First-principles data

Task: estimate the PBE+D3(BJ) result for a sheet of 2H-VS2 (space group P63/mmc) (3 layers).
Answer: N(E) within ~0.2 eV of EF 0.370 states/eV per atom, spin polarization ratio near the Fermi energy -26.83 % and largest single-site spin moment (m_max) 0.785 μ_B

Task: estimate the PBEsol result for Al2NiPt(1 0 0) (space group I4/mmm) (4.1 Å film).
Answer: N(E) within ~0.2 eV of EF 0.575 states/eV per atom

Task: estimate the PBE result for a (001) thin film of ordered Ga0.2Al0.8 (about 12 Å thick ({311} on the underlying cubic axes), with Tl for the outermost Al).
Answer: N(E) within ~0.2 eV of EF 0.390 states/eV per atom

Q: What does PBE give for the (11-20) surface of FeMo2 (space group P-3m1) (10.9 Å film)?
A: The N(E) within ~0.2 eV of EF is 0.839 states/eV per atom, the spin polarization ratio near the Fermi energy is -2.55 % and the largest single-site spin moment (m_max) is 2.453 μ_B.

Q: What does PBEsol give for Ga2ZrSc (space group Pmmm)?
A: The N(E) within ~0.2 eV of EF is 0.796 states/eV per atom and the mean carrier speed at the Fermi energy is 3.426 10⁵ m/s.

Task: estimate the WC result for a (110) thin film of FePt (iron platinum) (about 8 Å thick, with Mo for the outermost Fe) (remark: doubtful).
Answer: N(E) within ~0.2 eV of EF 0.902 states/eV per atom, spin polarization ratio near the Fermi energy -50.30 % and largest single-site spin moment (m_max) 2.452 μ_B

Q: What does rev-vdW-DF2 give for an ultrathin sheet of YCl (yttrium monochloride) (space group R-3m) (2 layers)?
A: The N(E) within ~0.2 eV of EF is 1.635 states/eV per atom.

Q: What does rev-vdW-DF2 give for AgSb2AlSe5 (space group P3m1)?
A: The N(E) within ~0.2 eV of EF is 0.157 states/eV per atom.

Q: What does PBE give for the (001) surface of AgAl3 (space group C2/m) (9.6 Å film)?
A: The N(E) within ~0.2 eV of EF is 0.359 states/eV per atom.

Q: What does PBE give for Al3CoRhRu(0 1 0) (space group Amm2) (10.3 Å film)?
A: The N(E) within ~0.2 eV of EF is 0.517 states/eV per atom.

Task: estimate the AM05 result for the (1 0 0) surface plane of LuNi2B2C (lutetium nickel borocarbide) (space group I4/mmm) (6.9 Å film).
Answer: N(E) within ~0.2 eV of EF 0.500 states/eV per atom

Q: What does PBE give for ordered Ta0.5Nb0.5C (space group P-6m2)?
A: The N(E) within ~0.2 eV of EF is 0.433 states/eV per atom and the mean carrier speed at the Fermi energy is 6.170 10⁵ m/s.

Task: estimate the LDA result for a (001) thin film of Au (gold) (about 10 Å thick).
Answer: N(E) within ~0.2 eV of EF 0.293 states/eV per atom

Task: estimate the LDA result for MgSiTe3 (space group R3m).
Answer: N(E) within ~0.2 eV of EF 0.499 states/eV per atom

Task: estimate the LDA result for L12 ScIn3 (space group Pm-3m) (remark: doubtful).
Answer: N(E) within ~0.2 eV of EF 0.515 states/eV per atom and mean carrier speed at the Fermi energy 5.721 10⁵ m/s

Task: estimate the PBE result for vacancy-ordered double perovskite WRb2Cl6(1 1 1) (space group Fm-3m) (17.0 Å film).
Answer: N(E) within ~0.2 eV of EF 1.223 states/eV per atom

Task: estimate the LDA result for a (010) thin film of WTa (about 12 Å thick ({110} on the underlying cubic axes)).
Answer: N(E) within ~0.2 eV of EF 0.828 states/eV per atom

Task: estimate the r2SCAN result for TiSSe (space group P63mc) (remark: doubtful).
Answer: N(E) within ~0.2 eV of EF 0.125 states/eV per atom

Task: estimate the PBE result for NbTi2N3 (space group Immm).
Answer: N(E) within ~0.2 eV of EF 0.426 states/eV per atom

Q: What does LDA give for the (100) surface of CoCuSi2 (space group Pmn21) (6.8 Å film)?
A: The N(E) within ~0.2 eV of EF is 0.548 states/eV per atom.

Q: What does optB86b-vdW give for the (1 1 1) surface plane of W (tungsten) (4.6 Å film) (remark: doubtful)?
A: The N(E) within ~0.2 eV of EF is 0.632 states/eV per atom.

Q: What does PW91 give for the (111) surface of Cu (space group Fm-3m) (10.3 Å film)?
A: The N(E) within ~0.2 eV of EF is 0.314 states/eV per atom.

Q: What does PBE give for the (100) surface of VNbO4 (space group Imm2) (6.0 Å film)?
A: The N(E) within ~0.2 eV of EF is 0.324 states/eV per atom, the spin polarization ratio near the Fermi energy is 98.09 % and the largest single-site spin moment (m_max) is 1.599 μ_B.

Task: estimate the rev-vdW-DF2 result for an ultrathin sheet of FeMnP2S6 (space group C2) (2 layers).
Answer: N(E) within ~0.2 eV of EF 0.759 states/eV per atom, spin polarization ratio near the Fermi energy -1.88 % and largest single-site spin moment (m_max) 3.908 μ_B

Task: estimate the revPBE result for AgMg(1 1 0) (space group Pm-3m) (9.1 Å film) (remark: doubtful).
Answer: N(E) within ~0.2 eV of EF 0.445 states/eV per atom

Task: estimate the r2SCAN result for GaMnGe(1 0 0) (space group P4/nmm) (7.9 Å film).
Answer: N(E) within ~0.2 eV of EF 0.468 states/eV per atom, spin polarization ratio near the Fermi energy -14.05 % and largest single-site spin moment (m_max) 3.452 μ_B

Task: estimate the LDA result for C49 titanium disilicide(1 0 0) (space group Cmcm) (7.0 Å film).
Answer: N(E) within ~0.2 eV of EF 0.604 states/eV per atom

Task: estimate the LDA result for CuAl (space group P4/mmm).
Answer: N(E) within ~0.2 eV of EF 0.324 states/eV per atom and mean carrier speed at the Fermi energy 9.756 10⁵ m/s

Task: estimate the rev-vdW-DF2 result for an ultrathin sheet of NbHfS4 (space group P2/m) (4 layers) (remark: doubtful).
Answer: N(E) within ~0.2 eV of EF 0.425 states/eV per atom

Q: What does PBEsol give for IrZr2(1 0 1) (space group I4/mcm) (6.4 Å film)?
A: The N(E) within ~0.2 eV of EF is 1.227 states/eV per atom.

Q: What does r2SCAN give for SnInAg(0 1 0) (space group Amm2) (8.7 Å film) (remark: doubtful)?
A: The N(E) within ~0.2 eV of EF is 0.307 states/eV per atom.

Task: estimate the rev-vdW-DF2 result for an ultrathin sheet of CdI2-type iron(II) bromide (1 layer).
Answer: N(E) within ~0.2 eV of EF 0.953 states/eV per atom, spin polarization ratio near the Fermi energy -100 % and largest single-site spin moment (m_max) 3.452 μ_B